NbMoN2 (P-6m2) (-2% biaxial strain in the (0001) plane) was studied in GGA-PBE, where its density of states within about 0.2 eV of the Fermi level equals 0.497 states/eV per atom, its mean Fermi velocity equals 3.672 10⁵ m/s, its energy relative to the unstrained cell equals 17.52 meV/atom and its mean in-plane stress, positive in tension equals -13.73 GPa. In experiments on SrTiO3 (Pm-3m), the band gap is 3.2 eV (bulk). Within HSE, cubic SrTiO3 (Pm-3m) is found to have a calculated band gap of 3.35 eV. HfZrTi2N4 (Fmmm) was studied in MACE-MPA-0 (machine-learned potential), where its energy relative to the I-4m2 order equals 6.090 meV/atom. Within LDA, AlB₃N₂P₂ (No. 187) is found to have an energy of formation of -0.21 eV per atom. GeSi₂ (No. 12) (biaxially strained by -4.5% in the (001) plane) was studied in SevenNet-0 (machine-learned potential), where its volume equals 20.3 Å³ per atom. Within r2SCAN0, Ti₂CaBaO₆ (No. 160) is found to have a calculated band gap of 4.83 eV. Within GFN1-xTB (tight binding), As₂AlB₃N₆ (No. 156) is found to have a density of states within about 0.4 eV of the Fermi level of 0.238 states/eV per atom. Within MACE-MPA-0 (machine-learned potential), NbHfN₂ (No. 187) is found to have an elastic constant C44 of 64.69 GPa, a Poisson's ratio (Hill average) of 0.371, a longitudinal speed of sound in a polycrystal of 5.142 km/s, a transverse speed of sound in a polycrystal of 2.330 km/s and an elastic Debye temperature of 332.2 K.